crystal, space group, system, functional, result
V3Rh5, "Amm2, No. 38", -, PBEsol+DMFT, long-time d-shell moment in the paramagnet (maximum over sites) 0.530 μ_B; largest equal-time local magnetic moment of any d shell 1.968 μ_B; quasiparticle mass enhancement 1.380
BaNb7O9, P4/mmm, "Na substituting for Nb (site 1 of 3), 1 in 14", PBEsol+DMFT, long-time d-shell moment in the paramagnet (maximum over sites) 0.101 μ_B; largest equal-time local magnetic moment of any d shell 1.562 μ_B
BC8 Si, -, "cobalt substitutional (Co_Si), 1 in 64", PBEsol+DMFT, long-time d-shell moment in the paramagnet (maximum over sites) 0.245 μ_B; largest equal-time local magnetic moment of any d shell 1.340 μ_B
La2Ni2GeAs, "P-6m2, No. 187", "neutral germanium antisite on the arsenic site (Ge_As), 24-atom cell", PBEsol+DMFT, long-time d-shell moment in the paramagnet (maximum over sites) 0.097 μ_B; largest equal-time local magnetic moment of any d shell 1.012 μ_B
MnAu2Ga, Fm-3m, "neutral Mn-on-Au antisite, 32-atom cell", PBEsol+DMFT, long-time d-shell moment in the paramagnet (maximum over sites) 3.809 μ_B; largest equal-time local magnetic moment of any d shell 3.899 μ_B
NbPtGe, P-6m2, "(11-20) surface, 6.5 Å film", PBEsol+DMFT, long-time d-shell moment in the paramagnet (maximum over sites) 0.278 μ_B; largest equal-time local magnetic moment of any d shell 1.784 μ_B; quasiparticle mass enhancement 1.139
Ta2WMn(1 1 0) surface, "Fm-3m, No. 225", 4.4 Å film, PBEsol+DMFT, long-time d-shell moment in the paramagnet (maximum over sites) 0.666 μ_B; largest equal-time local magnetic moment of any d shell 2.122 μ_B; quasiparticle mass enhancement 1.261
InCr3VTe8, "R3m, No. 160", -, PBEsol+DMFT, long-time d-shell moment in the paramagnet (maximum over sites) 3.374 μ_B; largest equal-time local magnetic moment of any d shell 3.591 μ_B
Mo2RhPt, "P4/mmm, No. 123", -, PBEsol+DMFT, long-time d-shell moment in the paramagnet (maximum over sites) 0.130 μ_B; largest equal-time local magnetic moment of any d shell 1.771 μ_B
W2Fe3P, P63/mmc, "Te substituting for P, 1 in 6", PBEsol+DMFT, long-time d-shell moment in the paramagnet (maximum over sites) 0.584 μ_B; largest equal-time local magnetic moment of any d shell 1.818 μ_B
CaRu2Ga3, Cmcm, "Co substituting for Ru, 1 in 8", PBEsol+DMFT, long-time d-shell moment in the paramagnet (maximum over sites) 0.201 μ_B; largest equal-time local magnetic moment of any d shell 1.448 μ_B
ScIrCoSn(1 1 0) surface, "F-43m, No. 216", 6.7 Å film, PBEsol+DMFT, long-time d-shell moment in the paramagnet (maximum over sites) 0.770 μ_B; largest equal-time local magnetic moment of any d shell 1.557 μ_B; quasiparticle mass enhancement 1.645
YCo2In(0 0 1) surface, "Pmma, No. 51", 7.1 Å film, PBEsol+DMFT, long-time d-shell moment in the paramagnet (maximum over sites) 0.637 μ_B; largest equal-time local magnetic moment of any d shell 1.550 μ_B; quasiparticle mass enhancement 1.828
CoAsS, "Pmn21, No. 31", -, PBEsol+DMFT, long-time d-shell moment in the paramagnet (maximum over sites) 0.000 μ_B; largest equal-time local magnetic moment of any d shell 1.313 μ_B
CoAu2In2, "P3m1, No. 156", -, PBEsol+DMFT, long-time d-shell moment in the paramagnet (maximum over sites) 0.911 μ_B; largest equal-time local magnetic moment of any d shell 1.584 μ_B
Heusler MnFe2Si, -, -, PBEsol+DMFT, long-time d-shell moment in the paramagnet (maximum over sites) 2.665 μ_B; largest equal-time local magnetic moment of any d shell 3.010 μ_B